Computed values

elementary step Ti(CH3)Cl3* + * → Ti(CH2)Cl3* + H* on C54-TiSi2(111) with Si termination; rev-vdW-DF2 (remark: this method puts whole depositions too far uphill); reaction energy (each species adsorbed separately): 0.13 eV
OH-terminated amorphous HfO2 (6.7 OH nm⁻²), reaction [C6H5N]H* + Hf(OtBu)4 → [C6H5N]Hf(OtBu)3* + tBuOH (Hf(OtBu)4 = tetrakis(tert-butoxo)hafnium) at a full inhibitor layer of aniline (bound by aniline + OH* → C6H6N* + H2O; 4.2 per nm²), 1.19 nm² cell; rev-vdW-DF2//r2SCAN+rVV10 (remark: not checked against measurements; one patch of a glass that a learned potential made); reaction energy (from the separated reactants to the separated products): 2.54 eV
NbOI2-type phase of monolayer NbOI2, in a form with no polar shift, on the polar form's lattice; LDA (remark: not checked against measurements; it has no polar well); energy relative to the polar form: 0.0 meV per 8-atom cell
amorphous mixed oxide of indium, gallium and zinc in the atomic proportions 3:1:2, In atom (bonded to 6 O; 2.67 Å from the defect) at interstitial H (charge -1; as H on metal; nearest metals Zn at 1.8 Å, In at 1.9 Å, Zn at 2.5 Å, In at 2.7 Å and Ga at 3.3 Å); LAK on r2SCAN geometries (remark: such values missed their lab check, which had only other elements; a learned potential made the glass; usually not the lowest form at this charge; includes a lasting rearrangement of the glass); quadrupole coupling C_Q of ¹¹⁵In: 299 MHz